Computed values

GGA-PBEsol predicts that Hf0.5Zr0.5O2:Y,Ga (P21/c monoclinic), Y on 3.12% and Ga on 3.12% of cation sites, compensating vacancies on 1.56% of O sites (σ = 0, single SQS configuration, Hf15Zr15YGaO63) has an average clamped static dielectric constant of 19.4, a lowest principal static dielectric constant at constant strain of 16.6, an intermediate principal low-frequency dielectric constant at constant strain, ionic plus electronic of 20.2 and a greatest principal value of the static relative permittivity tensor at zero strain change of 21.5.
GGA-PBEsol predicts that the band of the antisymmetric Si-H stretch of SiH3 bonded to Si (2 modes per cell) at the reacting site after the step SiH4(g) → SiH3* + H* (at the two atoms of one dimer (bare Si and bare Si)) on bare Si(001)-2×1 (in-plane cell area of 2.4 nm²) (remark: the product may have lower forms) has a mean bond length ⟨r⟩ of the stretching bonds of 1.499 Å.
RPBE-D3//r2SCAN+rVV10 predicts that SiCl4 adsorbed on bare monoclinic ZrO2(001) (coverage 0.93 per nm², intact) (remark: not checked against measurements; the surface is metastable, as it has a lower form; at best metastable, as a reacted form is lower in r2SCAN+rVV10) has an E_slab+ads − E_slab − E_ads,free of -1.08 eV.
PBE0-D3(BJ) on r2SCAN+rVV10 geometries gives the reaction Si-O + CH3OH → Si-OCH3 + H-O of one molecule with one Si-O bond in non-crystalline SiO2 (a single 1.62 Å bond, picked for its low product energy, between the attacked Si (bound to 4 O) and the leaving O (bound to 2 Si, bond angle 143°)) (remark: a learned potential made the glass) a calculated supercell bandgap at the Γ point prior to insertion of the molecule of 8.24 eV, a calculated Γ-point band gap of the supercell in the pre-reaction complex of 6.98 eV, a calculated band gap Eg at Γ for the transition structure of 7.91 eV and a calculated Γ-point band gap of the product supercell of 7.85 eV.